Calculated properties

- amorphous InGaZnO4, Zn atom (bonded to 4 O; 3.58 Å from the defect) at an O vacancy holding one H (charge -1; as H on metal; the missing O was bonded to 1 Ga and 2 Zn; nearest metals Zn at 1.9 Å, Ga at 2.0 Å, Zn at 2.1 Å, Ga at 2.6 Å and Zn at 2.9 Å): HSE06 on r2SCAN geometries (remark: such values missed their lab check; a learned potential made the glass; metals trap two of the electrons, and in HSE06 such forms are almost never as stable as charge +1; includes a lasting rearrangement of the glass) QCC C_Q for Zn-67 -19.8 MHz